Computed values

Compound, Space group, Case, Functional, Remark, Result
rhombohedral GeInTe3, R-3, -, r2SCAN+rVV10, -, average volume per atom 32 Å3/atom
monoclinic Ca3P4Si2, P21/c, -, r2SCAN+rVV10, -, B0 64 GPa
trigonal LuN3Zr2, P-3m1, spin-orbit: if heavy, "the Boltzmann equation for a metal (r2SCAN, scaled by Ziman's formula, with PBEsol's spin-orbit correction)", -, "Ziman resistivity ρe-ph at T = 77 K (r²SCAN plus SOC correction, if any) 1.86 uOhm cm"
orthorhombic AgO5SbSi, Pnna, -, "r2SCAN0, of the electrons alone, at long wavelengths", -, birefringence 0.028; optical index n 1.726
monoclinic AuCa4Rh, C2/c, -, r²SCAN, -, "hyperbolic bandwidth 0.00 eV; C* value in CIELAB colour space 7; lightness L* 80; CIELAB a* 0.00; b* color value (+ yellow, − blue) 7; minimum plasma frequency over polarization directions 2.51 eV"
rhombohedral NOZr6, R32, -, "r2SCAN, with independent particles", -, extinction coefficient κ of the film at a wavelength of 365 nm 2.47; 365 nm refractive index (RI) of the film 2.16
pyrochlore Lu2O7V2, Fd-3m, -, r2SCAN+U, -, formation energy from the elements -3.2 eV per atom
orthorhombic TaW(111) slab, Cmmm, -, r2SCAN+rVV10, -, surface formation energy 3.4 J m⁻²
tetragonal CrNb4Si3, I4/mcm, -, "r2SCAN, Reuss's bound at 300 K", -, Reuss bulk modulus KR at room temperature (r2SCAN) 180.5 GPa
hexagonal Pd2SbTe, P-6m2, -, G0W0@r2SCAN, -, hot-electron lifetime at 2 eV (G0W0) 6.1 fs; hot-electron inelastic mean free path at 2 eV calculated with G0W0 4.1 nm; hot-electron inelastic mean free path at 5 eV calculated with G0W0 2.2 nm; quasihole lifetime at 2 eV from one-shot GW 8.5 fs; G0W0 hole inelastic mean free path at 2 eV 3.6 nm
rhombohedral Bi2S2Se(0001) slab, R-3m, -, r2SCAN+rVV10, -, surface formation energy 0.1 J m⁻²
tetragonal AgAs2In3Te2, P-4m2, -, HSE06, -, theoretical band-gap energy 0.4 eV
CaMnSnO4, Imma, -, r2SCAN+U, -, shear modulus G 35 GPa; Young's modulus E 97 GPa
monoclinic Bi4O4Se3, Cm, -, HSE06+D3, -, formation energy from the elements -0.9 eV per atom
orthorhombic Mg3MoN4, Pmn21, -, r²SCAN, -, density 3.65 g/cm3; formation energy with respect to competing phases -82 meV atom⁻¹; cohesive energy 4.74 eV per atom
monoclinic As3Sc6Se2, C2/m, spin-orbit: if heavy, r²SCAN, -, "electrical resistivity due to phonon scattering at room temperature in the direction of highest conductivity (r²SCAN plus any spin-orbit coupling correction) 33.50 uOhm cm; ratio of worst-direction to best-direction resistivity in r2SCAN, after any SOC correction 1.12; Ziman resistivity ρe-ph at T = 77 K (r²SCAN plus SOC correction, if any) 4.29 uOhm cm; phonon-limited TCR at room temperature (r2SCAN, including any SOC correction) 0.377 % per K; electron transport relaxation time τtr at room temperature (Drude model, r2SCAN, incl. any SOC correction) 16.0 fs; Drude plasma energy at the r2SCAN level, with any correction for the spin-orbit interaction 2.97 eV"
RhZn6, Cmmm, (110) surface, r2SCAN+rVV10, -, work function φ 4.2 eV
hexagonal Ni3Zn4, P63/m, -, r²SCAN, -, density 8.69 g/cm3; formation energy with respect to competing phases 67 meV atom⁻¹; cohesive energy 3.01 eV per atom; electronic density of states at the Fermi level N(EF) 0.48 per eV per atom
monoclinic MnO12Sb4, P2, -, r2SCAN+U, -, "theoretical smallest direct band-gap energy Eg,dir 1.19 eV; theoretical band gap with SOC 1.09 eV"
orthorhombic silver metasilicate (Ag2SiO3), P212121, -, Boltzmann equation in r2SCAN, -, "Wigner coherence term as a fraction of the total lattice thermal conductivity at room temperature (r2SCAN, Boltzmann transport) 29.55 %; ratio of maximum to minimum directional lattice thermal conductivity at room temperature from the Boltzmann transport equation with the r2SCAN functional 1.85; r2SCAN phonon thermal conductivity κph in the direction of poorest heat conduction at room temperature 1.07 W m-1 K-1; r2SCAN BTE mode-averaged phonon linewidth normalized by frequency at room temperature 4.36 %; direction-averaged lattice contribution to the thermal conductivity at room temperature from Boltzmann transport theory at the r2SCAN level 1.48 W m-1 K-1"
Heusler GeLiNi2(111) slab, -, no spin, r²SCAN, -, surface formation energy 1.3 J m⁻²
orthorhombic AlInO4Zn, Cmcm, -, r²SCAN, -, shear modulus G 70 GPa; Young's modulus E 185 GPa
Pr2CuFeO6, P21/c, -, HSE06, without scattering by spins, "lattice thermal conductivity along the a axis at room temperature from the Boltzmann transport equation with HSE06 6.12 W m-1 K-1; lattice thermal conductivity κb at room temperature from HSE06 BTE calculations 4.62 W m-1 K-1; lattice thermal conductivity along the c axis at room temperature (BTE, HSE06) 6.16 W m-1 K-1; Tr(κL)/3 of the isotope-pure crystal at room temperature from the phonon Boltzmann equation with HSE06 5.61 W m-1 K-1; lattice thermal conductivity (LTC) along the highest-LTC direction, HSE06-BTE, 300 K 6.17 W m-1 K-1"
Sc7P3, P63mc, (0001) surface, r2SCAN+rVV10, -, surface formation energy 1.5 J m⁻²